Within MACE-MPA-0 (machine-learned potential), Pb3Sn2CdTe6 (C2/m, monoclinic) is found to have a lowest optical phonon at the zone centre (negative if imaginary) of 21.89 cm⁻¹.
KIF (I4/mmm, tetragonal) was studied in WC, where its formation energy equals -2.11 eV/atom.
Within DFT-HSE06, Ba2HfOS3 (Immm) (-1% biaxial strain in the (001) plane) is found to have a longest distance from O to its first shell of neighbours of 2.037 Å and a strain normal to the (001) plane of 0.462 %.
Al2S3 (Cm, monoclinic) (lattice parameters set to Ga2S3 values) was studied in DFT-HSE06, where its theoretical smallest direct gap equals 2.853 eV. As measured, unstrained Al2S3 (α, P61) has a band gap of 4.1 eV (300 K).